Computed values

CaMgGa in Pmmn, orthorhombic | r2SCAN meta-GGA | mean Bader basin volume (Ca) 16.4 Å³ | mean Bader basin volume (Mg) 8.9 Å³ | mean Bader basin volume (Ga) 48.5 Å³
ScAu<sub>8</sub>Zn<sub>2</sub> in C2/m, monoclinic | r2SCAN meta-GGA | mean Bader basin volume (Sc) 10.1 Å³ | mean Bader basin volume (Au) 19.3 Å³ | mean Bader basin volume (Zn) 11.4 Å³
LuV6Sn6 in P6/mmm | r2SCAN meta-GGA | mean Bader basin volume (Lu) 15.2 Å³ | mean Bader basin volume (V) 12.9 Å³ | mean Bader basin volume (Sn) 24.1 Å³
IrPtCuGa in F-43m, cubic | r2SCAN meta-GGA | mean Bader basin volume (Ir) 17.4 Å³ | mean Bader basin volume (Pt) 17.3 Å³ | mean Bader basin volume (Cu) 9.7 Å³ | mean Bader basin volume (Ga) 9.8 Å³
CaGa<sub>8</sub> in I4/mmm, tetragonal | r2SCAN meta-GGA | mean Bader basin volume (Ca) 13.9 Å³ | mean Bader basin volume (Ga) 19.8 Å³
Y<sub>6</sub>GaBi<sub>2</sub> in P-62m, hexagonal | r2SCAN+rVV10 | mean Bader basin volume (Y) 21.4 Å³ | mean Bader basin volume (Ga) 38.2 Å³ | mean Bader basin volume (Bi) 45.2 Å³
Ni<sub>3</sub>CoSe<sub>2</sub>S<sub>2</sub> in Cmm2, orthorhombic | r2SCAN meta-GGA | mean Bader basin volume (Ni) 12.3 Å³ | mean Bader basin volume (Co) 10.4 Å³ | mean Bader basin volume (Se) 24.6 Å³ | mean Bader basin volume (S) 21.8 Å³
MnSb<sub>4</sub>O<sub>12</sub> in P1, triclinic | r2SCAN+U | mean Bader basin volume (Mn) 6.8 Å³ | mean Bader basin volume (Sb) 9.1 Å³ | mean Bader basin volume (O) 13.1 Å³